Ru(0001) (clean surface), surface Ru atom (bonded to 9 Ru, and to Hf of the adsorbate; 0.1 Å below the adsorbate-free surface's top heavy atom) beside intact adsorbed Hf(OtBu)4, surface coverage 0.63 nm⁻² by r2SCAN on r2SCAN+rVV10 geometries => Bader charge on Ru in the ground state -0.37 e, q_Bader(Ru) with the core hole (hole charge included) -0.63 e